Computed values

Within PET-OMAD-S (machine-learned potential), AlB5N6 (P-62m, hexagonal) (remark: doubtful: it includes the strain energy of another functional's geometry) is found to have a formation energy per atom of -1.13 eV/atom.
Within PBEsol, GeSiCSn (P3m1, trigonal) is found to have a formation energy per atom of 0.41 eV/atom.
Within PBEsol, Sr2TiSnO6 (Pmm2, orthorhombic) is found to have a formation energy per atom of -2.75 eV/atom.
InGaPAs (R3m, rhombohedral) was studied in r2SCAN, where its formation energy per atom equals -0.42 eV/atom.
Measurements on Y2O3 (Ia-3) find a formation enthalpy of -1905.3 kJ/mol (298 K). Within PBE, bixbyite yttrium oxide (remark: doubtful: it includes the strain energy of another functional's geometry) is found to have a formation energy per atom of -3.59 eV/atom.
GaAl6BSb8 (P-42m, tetragonal) was studied in PET-OMAD-S (machine-learned potential), where its formation energy per atom equals -0.01 eV/atom.
La3TaO7 (Cmmm, orthorhombic) was studied in SevenNet-l3i5 (machine-learned potential), where its formation energy per atom equals -3.37 eV/atom.
Na3Ag2F5 (R-3m, rhombohedral) was studied in SevenNet-l3i5 (machine-learned potential), where its formation energy per atom equals -2.07 eV/atom.
Within r²SCAN+D3(BJ), Bi8S9 (R-3m, rhombohedral) is found to have a formation energy per atom of -0.42 eV/atom.
Within PBE, Li2Co3TaO8 (R-3m, rhombohedral) is found to have a formation energy per atom of -1.75 eV/atom.
LaAu3GaAl (P2/m, monoclinic) was studied in RPBE, where its formation energy per atom equals -0.60 eV/atom.
Li2MnCoP2 (P-4m2, tetragonal) was studied in MACE-MPA-0 (machine-learned potential), where its formation energy per atom equals -0.69 eV/atom.